Simulation summary

At the r²SCAN level, Sr2PbNbO6 (P21/c) shows an E<sub>f</sub> of -2.62 eV per atom.
According to r2SCAN+rVV10, TiSn<sub>2</sub>O<sub>4</sub> (P4<sub>2</sub>/mbc) has a mean atomic volume of 15.2 Å³ per atom.
According to r²SCAN, Al<sub>2</sub>Ti<sub>5</sub>N<sub>8</sub>H<sub>2</sub> (P-3m1) (spin-orbit: if heavy) has an Allen-Dynes logarithmic average frequency ω<sub>ln</sub> (r2SCAN, any SOC correction included) of 29.7 meV, a r2SCAN London penetration depth λ<sub>L</sub> in the clean limit, including any SOC correction of 75 nm, a r2SCAN superconducting coherence length in the clean limit, including any spin-orbit correction of 16 nm, a superconducting gap variation across the Fermi surface (r2SCAN, SOC-corrected where applicable) of 29 % and a λ⟨ω²⟩ (r2SCAN, with any SOC correction) of 1351 meV².
According to r²SCAN, AgGa<sub>2</sub>AsS<sub>2</sub> (Cmc2<sub>1</sub>) has a mean atomic volume of 22.0 Å³ per atom.